Computed values

Q: What does rev-vdW-DF2 give for the reaction SiH₃CH₃* → SiH₂CH₃* + H* on Si-terminated CoSi₂(111) precovered with 3.4 acac per nm² (1.49 nm² cell, acac: acetylacetonate) (remark: the layer has a lower arrangement that the search missed)?
A: The r(Si···H) of the scissile bond in the transition structure is 1.73 Å, the transition-state imaginary-mode wavenumber with immobile slab atoms, sign dropped is 161 cm^-1, the Bader charge on the adsorbate in the transition state (net) is -0.35 e and the zero-point energy correction to the forward activation energy is -0.04 eV.

Task: estimate the rev-vdW-DF2 result for the reaction SiHI2* → SiI2* + H* on Si-terminated Mo5Si3(110).
Answer: r(Si···H) of the scissile bond in the transition structure 2.77 Å, transition-state imaginary-mode wavenumber with immobile slab atoms, sign dropped 629 cm^-1, Bader charge on the adsorbate in the transition state (net) -0.82 e and zero-point energy correction to the forward activation energy -0.06 eV

Task: estimate the rev-vdW-DF2 result for the reaction SiH3CH3* → SiH2CH3* + H* on Si-terminated NbSi2(10-12) precovered with 5.2 I per nm² (1.53 nm² cell) (remark: the surface itself rearranges; the layer rearranges into a higher form than its reference, and a lower one may exist).
Answer: r(Si···H) of the scissile bond in the transition structure 1.98 Å, transition-state imaginary-mode wavenumber with immobile slab atoms, sign dropped 221 cm^-1, Bader charge on the adsorbate in the transition state (net) -0.56 e and zero-point energy correction to the forward activation energy -0.07 eV